(11-20)-oriented Al1 Au1 Ti1 surface (space group P-6m2), 8.7 Å slab
functional: HSE06
remark: doubtful: it includes the strain energy of another functional's geometry
surface energy per unit area: 1.81 J/m2

(100)-oriented Al3 Co4 Ta1 surface (space group I4/mmm), 4.1 Å slab
functional: HSE12
remark: doubtful: it includes the strain energy of another functional's geometry
surface energy per unit area: 1.93 J/m2

(100)-oriented Ag1 Co2 Ni1 surface (space group I4/mmm), 5.4 Å slab
functional: HSE06
remark: doubtful
work function φ: 4.12 eV

(11-20)-oriented Cl6 Cs1 In1 Zn1 surface (space group P312), 9.7 Å slab
functional: HSE06
computed electronic band gap: 4.92 eV

Ba2OFAt (space group C2/m), Na substituting for Ba (5-fold site), 1 in 12
functional: r2SCAN
total spin magnetic moment of the cell: 1 Bohr magnetons
maximum spin magnetic moment on a single atom: 0.476 Bohr magnetons

Au1 Pt1 Rh1 Ti1 (space group I-4m2), gallium substitutional on gold (GaAu), 1 out of 8
functional: rMS-RPBEl
electronic density of states near the Fermi level (within about 0.4 eV): 0.506 states/eV per atom

As1 B6 P5 (space group Cm), neutral arsenic interstitial (As_i), 24-atom simulation cell
functional: PBEsol
computed energy separation between the highest filled and lowest empty states: 0.000 eV

La1 Lu1 P5 Y3 (space group Cm)
functional: r2SCAN
volume per atom: 23.6 Å³ per atom

(010)-oriented strontium iron niobate surface (space group P21/c), 11.1 Å slab
functional: PET-OMat-S (machine-learned potential)
remark: not the ground state; doubtful
surface energy per unit area: 1.05 J/m2

Fe1 La2 Na1 O6 (space group R-3), neutral iron on the lanthanum site (FeLa), 30-atom simulation cell
functional: r2SCANh
computed maximum bandgap in the neighbourhood of the Fermi energy: 2.345 eV
computed energy separation between the highest filled and lowest empty states: 2.345 eV
total spin magnetic moment of the cell: 14 Bohr magnetons
maximum spin magnetic moment on a single atom: 4.083 Bohr magnetons

Mo5 W4 (space group I4/mmm), chromium substitutional on tungsten (CrW), 1 out of 12
functional: HSE06
electronic density of states near the Fermi level (within about 0.4 eV): 0.450 states/eV per atom

Al2 Sr1 Zn2 (space group I4/mmm)
functional: r2SCAN
formation energy from the elements: -0.33 eV atom⁻¹

Au1 Ge1 Zn1 (space group F-43m), cadmium substitutional on gold (CdAu), 1 out of 8
functional: HSE06
electronic density of states near the Fermi level (within about 0.4 eV): 0.246 states/eV per atom

TiTaMoIr, (110) film, about 9 Å thick
functional: HISS+SOC
work function φ: 4.76 eV

Cd1 Hg3 Te4 (space group I-42m)
functional: B3LYP
computed electronic band gap: 0.33 eV

Ga1 In2 Se2 Te1, neutral vacancy on the indium sublattice (VIn) (site 1 of 4) in a sheet, 36-atom simulation cell
functional: r2SCAN
total spin magnetic moment of the cell: 1 Bohr magnetons
maximum spin magnetic moment on a single atom: 0.210 Bohr magnetons

Ca6 Ga1 Zn5 (space group Cmmm), neutral vacancy on the calcium sublattice (VCa) (next to 1 Ga and 7 Zn), 36-atom supercell, referenced to the pure elements
functional: HSE06
remark: doubtful: it includes the strain energy of another functional's geometry
formation energy: 1.37 eV

As4 B1 Ga7 Sb4 (space group P1), neutral vacancy on the gallium sublattice (VGa) (site 1 of 7), 32-atom supercell, referenced to the pure elements
functional: PBEsol
remark: doubtful
formation energy: 1.42 eV

Cs1 Mo2 O8 V1 (space group P-3m1)
functional: LDA
maximum spin magnetic moment on a single atom: 1.742 Bohr magnetons

Co3 Cr1 (space group Pm-3m), tungsten substitutional on chromium (WCr), 1 out of 8
functional: MS1
remark: doubtful
electronic density of states near the Fermi level (within about 0.4 eV): 0.778 states/eV per atom
spin polarization near EF: -18.79 %
total spin magnetic moment of the cell: 28.79 Bohr magnetons
maximum spin magnetic moment on a single atom: 2.285 Bohr magnetons

Sn2 Ta1 (space group I4/mcm), neutral vacancy on the tantalum sublattice (VTa), Sn-rich limit, 24-atom supercell
functional: r2SCAN
formation energy: 1.43 eV

NaCl-type plutonium monotelluride
functional: r2SCAN
electronic density of states near the Fermi level (within about 0.2 eV): 3.837 states/eV per atom
Fermi velocity averaged over the Fermi surface: 0.624 10⁵ m/s
spin polarization near EF: 95.53 %
maximum spin magnetic moment on a single atom: 5.585 Bohr magnetons

Cu3 Sb1 Se4 (space group Pmn21), bismuth substitutional on selenium (BiSe) (site 1 of 3), 1 out of 16
functional: PBEsol
substitutional energy: 0.90 eV

Au4InP10 (space group R3m)
functional: PBEsol
electronic density of states near the Fermi level (within about 0.4 eV): 0.270 states/eV per atom